{"compound": "bare W(110)", "system": "Mo(C6H6)2 adsorbed on a full inhibitor layer of acetylacetone (enol) (bound by Hacac → C5H7O2* + ½ H2; 2.7 per nm²), less one molecule per cell,, 1.48 nm² cell", "method": "transition-state theory on r²SCAN+rVV10", "remark": "not checked against measurements; a structure isn't fully relaxed; with estimated vibrations", "Arrhenius activation energy of molecular desorption (250 °C) [eV]": 2.22, "log10 of the prefactor of molecular desorption in s⁻¹ (250 °C)": 17.6, "log10 of the rate constant of molecular desorption in s⁻¹ (150 °C)": -8.8, "log10 of the rate constant of molecular desorption in s⁻¹ (250 °C)": -3.8, "log10 of the rate constant of molecular desorption in s⁻¹ (350 °C)": -0.4}
{"compound": "bare (100) face of TiN", "system": "bis(ethylbenzene)molybdenum adsorbed on a full inhibitor layer of trimethoxy(propyl)silane (bound by Si(nPr)(OMe)3 → SiC5H13O2* + CH3O*; 1.7 per nm²), less one molecule per cell,, simulation cell cross-section 1.78 nm²", "method": "transition-state theory on optB88-vdW//r²SCAN+rVV10", "remark": "not checked against measurements; its electronic state is in doubt; with estimated vibrations", "Arrhenius activation energy of molecular desorption (250 °C) [eV]": 1.05, "log10 of the rate constant of molecular desorption in s⁻¹ (150 °C)": 5.9, "log10 of the rate constant of molecular desorption in s⁻¹ (250 °C)": 8.3, "log10 of the rate constant of molecular desorption in s⁻¹ (350 °C)": 9.9}
{"compound": "a-SiO2 with a surface OH coverage of 4.1 per nm²", "system": "1,2,4-triazole adsorbed, simulation cell cross-section 1.45 nm²", "method": "transition-state theory on r²SCAN+rVV10", "remark": "not checked against measurements; one patch of a glass that a learned potential made; the slab has a lower form", "Arrhenius activation energy of molecular desorption (250 °C) [eV]": 1.16, "log10 of the prefactor of molecular desorption in s⁻¹ (250 °C)": 17.3, "log10 of the rate constant of molecular desorption in s⁻¹ (150 °C)": 3.5, "log10 of the rate constant of molecular desorption in s⁻¹ (250 °C)": 6.2, "log10 of the rate constant of molecular desorption in s⁻¹ (350 °C)": 7.9, "log10 of the rate constant of molecular desorption in s⁻¹ (450 °C)": 9.2}
{"compound": "clean Mo(110)", "system": "MoCl5 adsorbed on a full inhibitor layer of methanethiol (bound by MeSH → CH3S* + ½ H2; 7.8 per nm²), simulation cell cross-section 1.54 nm²", "method": "transition-state theory on r²SCAN+rVV10", "remark": "not checked against measurements; each molecule is taken to wait as the bound ion; the adsorbed precursor is ionized, so this holds only at about one per cell; with estimated vibrations", "Arrhenius activation energy of molecular desorption (400 °C) [eV]": 2.47, "log10 of the prefactor of molecular desorption in s⁻¹ (400 °C)": 16.8, "log10 of the rate constant of molecular desorption in s⁻¹ (250 °C)": -7.0, "log10 of the rate constant of molecular desorption in s⁻¹ (400 °C)": -1.7, "log10 of the rate constant of molecular desorption in s⁻¹ (550 °C)": 1.7}
{"compound": "β-Si3N4(0001) with 6.0 OH and 6.0 NH per nm²", "system": "acetic acid adsorbed, 1.50 nm² cell", "method": "transition-state theory on r²SCAN+rVV10", "remark": "not checked against measurements; the slab has a lower form", "Arrhenius activation energy of molecular desorption (250 °C) [eV]": 0.73, "log10 of the prefactor of molecular desorption in s⁻¹ (250 °C)": 16.7, "log10 of the rate constant of molecular desorption in s⁻¹ (150 °C)": 8.0, "log10 of the rate constant of molecular desorption in s⁻¹ (250 °C)": 9.7, "log10 of the rate constant of molecular desorption in s⁻¹ (350 °C)": 10.8, "log10 of the rate constant of molecular desorption in s⁻¹ (450 °C)": 11.6}
{"compound": "clean Cu(111)", "system": "H2O adsorbed on a full inhibitor layer of ethanol (bound by EtOH → C2H5O* + ½ H2; 4.7 per nm²), simulation cell cross-section 1.48 nm²", "method": "transition-state theory on optB88-vdW//r²SCAN+rVV10", "remark": "r2SCAN+rVV10 missed its lab check on layers' densities and losses; includes a rearrangement of the surface", "Arrhenius activation energy of molecular desorption (250 °C) [eV]": 0.41, "log10 of the rate constant of molecular desorption in s⁻¹ (150 °C)": 12.0, "log10 of the rate constant of molecular desorption in s⁻¹ (250 °C)": 13.0}
{"compound": "a-Ta2O5 with a surface OH coverage of 4.7 per nm²", "system": "bis(ethylcyclopentadienyl)ruthenium adsorbed on a full inhibitor layer of butylphosphonic acid (bound by BuPO3H2 + OH* → PC4H10O3* + H2O; 4.7 per nm²), less one molecule per cell,, simulation cell cross-section 1.27 nm²", "method": "transition-state theory on optB88-vdW//r²SCAN+rVV10", "remark": "not checked against measurements; one patch of a glass that a learned potential made; the reference layer relaxed to a lower form; the slab has a lower form; with estimated vibrations", "Arrhenius activation energy of molecular desorption (250 °C) [eV]": 0.90, "log10 of the rate constant of molecular desorption in s⁻¹ (150 °C)": 7.5, "log10 of the rate constant of molecular desorption in s⁻¹ (250 °C)": 9.6, "log10 of the rate constant of molecular desorption in s⁻¹ (350 °C)": 10.9}
{"compound": "clean Ru(0001)", "system": "(cyclopentadienyl)tris(dimethylamido)hafnium adsorbed on a full inhibitor layer of diethyl sulfide (bound by Et2S → C2H5S* + C2H5*; 2.5 per nm²), simulation cell cross-section 1.57 nm²", "method": "transition-state theory on rev-vdW-DF2//r²SCAN+rVV10", "remark": "not checked against measurements; with estimated vibrations", "Arrhenius activation energy of molecular desorption (250 °C) [eV]": 0.66, "log10 of the rate constant of molecular desorption in s⁻¹ (150 °C)": 11.2, "log10 of the rate constant of molecular desorption in s⁻¹ (250 °C)": 12.7}